Relaxed structures from a DFT study of an O vacancy near the interface of orthorhombic HfO2(100) on amorphous Al2O3

They can include metastable forms and reference structures, such as a clean host or a free molecule. Learned potentials proposed many of the starting structures, and made any amorphous part.

A periodic cell (Al108Hf100O361, charge -1, net moment 1 μB), relaxed in HSE06:
569
Lattice="11.312 11.2991 0 -11.2096 11.2991 0 0 0 24.4026" pbc="T T T"
O -4.121 15.26 0.049
O -7.657 8.155 0.113
O 3.605 8.174 0.092
O -3.773 8.666 0.114
O 7.48 8.671 0.11
O -6.775 10.736 0.092
O 4.482 10.745 0.099
O -5.035 12.897 0.096
O 6.237 12.891 0.09
O 7.141 15.254 0.051
O 1.383 3.419 0.158
O -2.683 6.094 0.157
O 1.434 14.697 0.164
O -6.532 15.773 0.244
O 4.73 15.778 0.232
O -2.622 17.396 0.162
O -1.194 10.039 0.404
O 10.045 10.049 0.369
O -0.193 6.455 0.506
O -9.45 10.968 0.529
O 1.808 10.957 0.524
O -2.276 13.48 0.482
O 8.996 13.485 0.486
O -0.12 17.759 0.523
Hf -4.868 11.073 0.941
Hf 6.385 11.064 0.938
Hf -2.419 4.246 1.137
Hf 4.091 6.393 1.054
Hf -9.318 12.986 1.126
Hf 1.956 12.957 1.129
Hf -2.381 15.536 1.14
Hf 4.187 17.672 1.052
Hf -0.157 19.625 1.213
Hf 1.088 5.133 1.404
Hf -0.046 8.273 1.352
Hf 1.117 16.36 1.415
Hf -3.713 7.204 1.504
Hf -8.026 9.705 1.457
Hf 3.203 9.686 1.47
Hf -1.374 11.906 1.537
Hf 9.886 11.921 1.543
Hf -5.699 14.337 1.462
Hf 5.577 14.336 1.453
Hf -3.703 18.487 1.495
O -7.451 13.1 1.821
O 3.828 13.131 1.81
O -3.132 10.901 1.97
O 8.142 10.899 1.96
O -0.652 4.065 2.083
O -0.609 15.332 2.076
O 1.584 19.858 2.068
O -5.349 6.173 2.222
O 5.886 6.156 2.225
O -1.819 7.907 2.437
O -1.787 19.202 2.402
O 0.425 1.147 2.481
O 2.854 5.565 2.548
O -6.182 10.181 2.457
O 5.084 10.179 2.459
O 0.47 12.446 2.458
O -3.914 14.705 2.548
O 2.85 16.927 2.515
O 7.349 14.711 2.554
O -7.411 7.968 2.717
O 3.83 7.996 2.685
O -5.166 12.504 2.685
O 6.112 12.509 2.674
O 1.628 3.376 2.763
O -2.924 5.648 2.779
O 1.681 14.677 2.766
O -2.879 16.949 2.776
O -0.668 21.534 2.837
O -0.747 10.25 2.856
O 0.355 6.441 3.083
O -4.176 8.513 3.116
O 7.085 8.507 3.106
O -8.607 10.877 3.141
O 2.686 10.955 3.104
O 0.449 17.661 3.116
O -1.843 13.058 3.21
O 9.426 13.065 3.208
O 4.935 15.237 3.223
O -6.315 15.197 3.251
Hf -0.15 2.895 3.749
Hf 2.088 7.409 3.661
Hf -2.49 9.622 3.689
Hf 8.772 9.617 3.676
Hf -6.877 11.936 3.705
Hf 4.407 11.944 3.695
Hf -4.687 5.112 3.839
Hf -0.1 14.155 3.758
Hf -4.644 16.404 3.84
Hf 2.164 18.696 3.768
Hf 0.841 10.765 4.044
Hf 3.058 4.074 4.107
Hf -1.44 6.363 4.072
Hf -5.952 8.618 4.078
Hf 5.303 8.624 4.076
Hf -10.454 10.854 4.093
Hf -3.679 13.131 4.062
Hf 7.59 13.139 4.067
Hf 3.117 15.366 4.102
Hf -1.361 17.63 4.063
O -3.567 11.066 4.634
O 7.707 11.067 4.622
O -8.045 13.297 4.633
O 3.245 13.317 4.629
O 0.999 20.112 4.647
O -1.297 4.316 4.662
O -5.834 6.578 4.696
O 5.436 6.582 4.692
O 0.934 8.78 4.662
O -1.239 15.602 4.66
O 0.152 1.292 5.113
O 2.393 5.824 5.115
O -2.099 8.089 5.097
O -6.586 10.363 5.107
O 4.691 10.374 5.099
O 0.223 12.559 5.089
O 2.459 17.111 5.115
O -2.022 19.377 5.066
O -4.291 14.828 5.175
O 6.966 14.837 5.174
O 3.565 8.106 5.345
O -5.432 12.596 5.347
O 5.846 12.601 5.344
O 1.301 3.539 5.379
O -3.207 5.815 5.358
O -7.72 8.092 5.357
O -0.927 10.316 5.414
O 10.335 10.332 5.408
O 1.357 14.827 5.38
O -3.145 17.105 5.355
O -0.218 6.542 5.823
O -4.687 8.824 5.814
O 6.594 8.83 5.796
O -9.192 11.047 5.841
O 2.092 11.031 5.814
O -2.402 13.321 5.82
O 8.85 13.326 5.825
O -6.893 15.587 5.846
O 4.371 15.587 5.844
O -0.139 17.843 5.813
Hf -2.548 4.075 6.385
Hf 4.192 6.35 6.365
Hf -0.3 8.591 6.384
Hf -4.779 10.86 6.368
Hf 6.488 10.861 6.36
Hf -9.27 13.084 6.377
Hf 1.993 13.058 6.355
Hf -2.499 15.364 6.382
Hf 4.259 17.639 6.383
Hf -0.249 19.893 6.37
Hf 0.962 5.132 6.698
Hf -3.532 7.396 6.705
Hf 3.255 9.648 6.717
Hf -8.015 9.657 6.726
Hf -1.259 11.899 6.688
Hf 9.992 11.911 6.704
Hf -5.741 14.161 6.726
Hf 5.522 14.159 6.728
Hf 1.011 16.413 6.708
Hf -3.485 18.686 6.692
O 6.042 6.233 7.246
O -0.729 3.961 7.295
O -5.214 6.232 7.253
O 1.528 8.545 7.294
O -2.979 10.769 7.301
O 8.284 10.772 7.298
O -7.448 12.997 7.293
O 3.815 12.994 7.287
O -0.678 15.262 7.294
O 1.575 19.84 7.288
O 0.462 1.114 7.719
O 2.732 5.647 7.699
O 0.517 12.408 7.706
O -3.968 14.699 7.745
O 7.294 14.702 7.749
O 2.781 16.942 7.696
O -1.715 19.222 7.738
O -1.766 7.924 7.759
O -6.221 10.167 7.781
O 5.048 10.164 7.773
O 1.61 3.373 8.02
O -2.844 5.645 7.962
O -7.373 7.917 7.973
O 3.89 7.915 7.97
O -0.644 10.155 8.003
O -5.085 12.438 8.006
O 6.177 12.439 8.003
O 1.659 14.67 8.023
O -2.794 16.942 7.958
O -0.593 21.454 7.998
O 0.391 6.261 8.447
O 7.158 8.473 8.448
O 0.442 17.556 8.445
O -4.105 8.478 8.456
O -8.566 10.752 8.496
O 2.698 10.753 8.49
O -1.831 13.044 8.472
O 9.428 13.047 8.476
O -6.314 15.251 8.484
O 4.946 15.255 8.482
Hf -0.192 2.848 9.012
Hf -4.658 5.128 8.986
Hf 2.12 7.352 8.977
Hf -2.432 9.672 9.046
Hf 8.826 9.668 9.04
Hf -6.835 11.871 9.018
Hf 4.426 11.868 9.011
Hf -0.141 14.14 9.01
Hf -4.61 16.428 8.979
Hf 2.168 18.65 8.977
Hf 3.089 3.994 9.34
Hf -1.415 6.361 9.333
Hf -10.433 10.766 9.28
Hf 0.834 10.762 9.278
Hf 3.139 15.288 9.341
Hf -1.365 17.655 9.327
Hf -5.894 8.538 9.384
Hf 5.369 8.536 9.378
Hf -3.631 13.132 9.395
Hf 7.625 13.133 9.399
O -5.911 6.497 9.818
O 5.35 6.496 9.816
O 0.938 8.758 9.911
O 3.241 13.249 9.916
O -8.023 13.252 9.918
O 0.99 20.058 9.906
O -1.234 4.333 9.982
O -3.571 11.109 9.96
O 7.692 11.108 9.954
O -1.179 15.63 9.979
O 2.437 5.717 10.224
O 2.489 17.016 10.22
O 0.192 1.192 10.281
O 0.252 12.488 10.273
O -4.225 14.87 10.331
O 7.029 14.871 10.339
O -2 8.089 10.399
O -1.946 19.385 10.388
O -3.233 5.853 10.517
O -6.536 10.301 10.486
O 4.727 10.299 10.481
O -3.181 17.152 10.512
O -7.75 8.031 10.633
O 3.512 8.031 10.631
O -0.987 10.384 10.599
O 10.273 10.382 10.595
O 1.302 3.464 10.687
O -5.494 12.629 10.68
O 5.77 12.628 10.677
O 1.357 14.761 10.689
O -4.534 8.848 11.006
O 6.732 8.848 10.998
O -2.362 13.316 11.149
O -0.196 6.583 11.174
O -9.166 10.882 11.177
O 2.098 10.88 11.176
O 8.894 13.317 11.152
O -6.876 15.525 11.212
O 4.384 15.525 11.211
O -0.143 17.882 11.169
Hf -9.339 12.858 11.488
Hf 1.924 12.857 11.486
Hf -2.668 4.138 11.623
Hf 4.083 6.259 11.598
Hf -0.248 8.708 11.622
Hf -2.617 15.435 11.618
Hf 4.134 17.556 11.598
Hf -0.196 20.006 11.617
Hf -4.771 10.813 11.673
Hf 6.492 10.812 11.668
Hf 0.797 5.029 11.875
Hf -3.422 7.38 11.939
Hf 0.848 16.327 11.872
Hf -3.371 18.678 11.933
Hf -7.883 9.51 12.088
Hf 3.379 9.509 12.087
Hf -1.238 11.904 12.14
Hf 10.025 11.906 12.137
Hf -5.892 14.026 12.181
Hf 5.374 14.027 12.177
O -5.38 6.779 12.334
O 5.88 6.783 12.33
O -0.857 4.088 12.636
O -0.806 15.388 12.633
O 2.357 5.899 12.708
O -2.868 10.631 12.67
O 8.394 10.629 12.664
O -7.811 13.258 12.726
O 3.453 13.26 12.722
O 2.407 17.196 12.707
O 1.49 8.498 12.764
O 1.541 19.797 12.762
O 0.401 1.624 12.899
O 0.451 12.923 12.896
O -4.123 14.677 12.936
O 7.14 14.679 12.941
O -2.959 5.678 13.073
O -1.619 8.053 13.099
O -0.203 10.304 13.083
O -2.908 16.977 13.067
O -1.568 19.349 13.09
O -0.153 21.602 13.079
O -6.071 9.78 13.163
O 5.192 9.776 13.159
O -5.114 12.221 13.173
O 6.146 12.22 13.168
O -7.458 7.684 13.396
O 3.803 7.685 13.394
O -3.9 8.213 13.812
O 7.363 8.21 13.81
O -1.86 1.936 13.888
Al -0.329 2.951 13.922
O 1.365 3.857 13.874
Al -5.654 7.751 13.873
Al 5.607 7.756 13.869
O -8.409 10.403 13.873
O 2.853 10.404 13.872
O -1.811 13.236 13.887
Al -0.279 14.251 13.919
O 1.417 15.152 13.875
Al 2.102 7.134 14.018
Al -2.616 9.47 14.045
Al 8.645 9.47 14.039
Al 2.153 18.432 14.016
O -6.806 15.061 14.116
O 4.456 15.065 14.114
Al 2.878 2.873 14.156
Al 1.185 9.877 14.165
Al 2.933 14.173 14.152
Al 1.235 21.175 14.163
Al -3.315 14.005 14.329
Al 7.951 14.009 14.332
O 0.315 6.339 14.434
O 0.366 17.637 14.43
Al -3.595 5.708 14.719
Al -1.12 7.325 14.707
Al -3.549 17.009 14.71
Al -1.07 18.621 14.699
O -5.346 6.047 14.785
O 5.911 6.049 14.779
Al -4.838 11.625 14.797
Al 6.423 11.628 14.793
Al -7.065 9.913 14.976
Al 4.196 9.915 14.975
Al 4.461 5.134 15.178
O -3.508 10.509 15.231
O 7.751 10.509 15.223
Al 4.512 16.433 15.18
O 2.752 5.791 15.329
O 1.578 8.392 15.265
O 2.802 17.088 15.329
O 1.627 19.689 15.263
O -3.18 4.112 15.399
Al 0.971 4.936 15.376
O -1.261 9.017 15.37
O -3.136 15.413 15.389
Al 1.023 16.235 15.373
O -1.211 20.312 15.361
O -6.019 8.485 15.465
O 5.24 8.487 15.464
O -4.241 13.101 15.466
O 7.02 13.103 15.462
O -8.898 13.402 15.531
O 2.378 13.397 15.527
O -0.484 3.834 15.568
O -10.497 10.938 15.603
O 0.766 10.94 15.606
O -0.435 15.138 15.563
O -2.368 6.574 15.709
O -2.317 17.868 15.704
O -6.215 11.284 15.775
O 5.047 11.286 15.771
O -8.039 9.91 16.497
O 3.221 9.918 16.497
Al -9.575 12.199 16.491
Al 1.702 12.195 16.488
Al -1.91 3.953 16.648
Al -0.288 9.924 16.562
Al -1.866 15.263 16.635
Al -0.242 21.221 16.554
O 4.424 4.861 16.93
Al 2.206 8.615 16.922
Al -3.086 10.261 16.926
Al 8.169 10.259 16.918
O 4.475 16.16 16.934
Al 2.254 19.909 16.919
Al -5.171 8.109 16.972
Al 6.084 8.109 16.972
O 1.159 5.223 17.196
Al -3.91 13.279 17.158
Al 7.35 13.281 17.154
O 1.208 16.516 17.197
O -2.217 2.303 17.28
O -3.438 8.591 17.296
O 7.819 8.588 17.29
O -2.163 13.609 17.263
Al 2.912 5.649 17.449
O -4.637 6.429 17.414
O 9.765 10.841 17.412
O -1.489 10.851 17.42
O -4.589 17.728 17.41
Al -6.934 10.965 17.463
Al 4.332 10.969 17.462
Al 2.96 16.942 17.455
Al -2.731 6.855 17.644
Al -2.685 18.152 17.632
O 0.447 1.359 17.741
O 3.097 7.368 17.739
O -3.944 11.591 17.729
O 7.303 11.589 17.715
O 0.515 12.671 17.734
O 3.138 18.66 17.744
O 0.724 9.149 17.791
O -8.427 11.952 17.829
O 2.84 11.954 17.834
O 0.769 20.443 17.784
O -5.935 9.386 17.896
O 5.327 9.393 17.895
O -4.789 14.507 17.876
O 6.468 14.504 17.881
Al -5.299 16.137 17.895
Al 5.963 16.137 17.897
O -2.281 5.061 17.968
O -2.24 16.359 17.964
O -0.972 7.151 18.232
Al -1.147 12.479 18.207
Al 10.097 12.458 18.24
O -0.926 18.443 18.23
Al 0.212 5.851 18.566
Al 0.258 17.141 18.566
O -6.177 11.578 18.994
O 5.084 11.584 18.998
Al -9.575 12.395 19.146
Al 1.686 12.391 19.149
O 3.101 5.341 19.269
Al 0.046 8.327 19.293
O 3.146 16.636 19.278
Al 0.092 19.621 19.28
Al -4.338 11.408 19.444
Al 6.922 11.418 19.431
O 1.218 6.996 19.456
O 1.26 18.286 19.461
Al -6.278 9.213 19.586
Al 4.988 9.22 19.587
O 1.669 2.851 19.705
O -3.301 6.792 19.707
Al 3.054 7.236 19.733
O 1.716 14.147 19.719
O -5.383 16.229 19.66
O 5.878 16.231 19.66
O -3.258 18.085 19.708
Al 3.1 18.53 19.736
O -1.099 2.137 19.766
O -0.442 4.75 19.77
O -6.287 7.471 19.846
O 4.981 7.477 19.838
O -8.055 9.183 19.817
O 3.211 9.19 19.821
O -1.059 13.415 19.754
O -0.402 16.035 19.764
O 8.824 11.502 19.936
Al -2.208 16.433 19.943
Al -2.25 5.142 19.95
O 0.526 11.143 19.955
O -10.732 11.152 19.955
O -2.467 11.48 20
O -1.47 8.885 20.122
O -1.425 20.179 20.122
Al 3.045 3.879 20.208
Al 3.09 15.179 20.226
O -3.179 3.707 20.299
Al 6.278 6.447 20.33
Al -4.975 6.45 20.326
O -4.854 9.981 20.339
O 6.419 9.992 20.334
O -4.437 12.927 20.344
O 6.838 12.926 20.348
O -6.777 14.127 20.305
O 4.481 14.129 20.312
O -3.128 14.997 20.301
Al 0.094 3.217 20.398
Al -6.78 12.377 20.43
Al 4.469 12.379 20.431
Al 0.13 14.501 20.395
O -8.465 11.863 20.493
O 2.789 11.861 20.498
Al -4.966 14.675 20.467
Al 6.298 14.676 20.463
Al 10.218 10.559 20.644
Al -2.65 13.276 20.62
Al 8.622 13.293 20.616
Al -9.211 10.218 20.73
Al 2.042 10.216 20.737
Al -1.046 10.557 20.663
O 0.823 8.913 20.986
O 0.867 20.221 20.956
Al -2.378 7.685 21.147
Al -2.341 18.976 21.133
O -1.981 5.978 21.564
O -1.929 17.278 21.559
O 3.034 7.161 21.765
O 3.073 18.461 21.787
O 2.51 4.287 21.894
O 5.028 11.604 21.947
O 2.557 15.587 21.918
O -3.549 8.702 22.034
O 7.71 8.691 22.028
O -6.221 11.602 21.95
O 0.224 2.765 22.103
O -4.865 6.244 22.061
Al -4.938 10.258 22.096
Al 6.304 10.271 22.087
O 0.263 14.058 22.1
O -4.828 17.542 22.067
O -5.015 14.812 22.276
O 6.254 14.813 22.273
O 0.474 6.34 22.429
Al 0.286 8.095 22.439
O -8.494 10.08 22.405
O 2.757 10.077 22.411
O -0.979 10.531 22.413
O 10.253 10.552 22.392
O -2.509 13.362 22.385
O 8.759 13.36 22.384
O 0.518 17.635 22.432
Al 0.327 19.39 22.394
O -5.985 8.872 22.537
O 5.272 8.876 22.519
Al 2.133 5.89 22.604
Al 2.177 17.191 22.635
Al -7.682 8.535 22.791
Al 3.576 8.534 22.776
Al 1.794 2.995 22.903
O -1.432 7.975 22.862
Al 1.833 14.278 22.901
O -1.382 19.273 22.885
Al -4.696 7.761 23.1
Al 6.552 7.763 23.099
Al 3.681 11.447 23.105
Al -7.573 11.454 23.1
Al -1.238 6.003 23.295
Al -1.192 17.289 23.288
Al -1.109 2.478 23.4
Al -2.426 9.544 23.429
Al 8.807 9.559 23.39
O -3.851 10.844 23.396
O 7.401 10.845 23.377
O -8.48 12.916 23.395
O 2.775 12.908 23.394
Al -3.947 13.79 23.385
Al -1.065 13.766 23.406
Al 7.318 13.79 23.379
Al -5.197 16.271 23.403
Al 6.083 16.274 23.394
O -1.269 4.221 23.764
Al 0.26 10.631 23.836
O -1.208 15.517 23.772
O 0.868 20.215 23.817
Al 0.315 21.957 23.797
O 0.833 8.874 23.899
O -0.151 1.113 24.214
O -0.102 12.405 24.214
O 2.457 5.796 24.312
O -5.379 6.668 24.309
O 5.874 6.675 24.32
O 2.474 17.121 24.358
